tetragonal Zn4TeSeS2 (P-4m2), 3/3 superlattice; DFT-PBE; energy of formation: -0.7 eV per atom
TiVCN (P4/mmm); DFT-PBE (remark: doubtful: it includes the strain energy of another functional's geometry); energy of formation: -1.0 eV per atom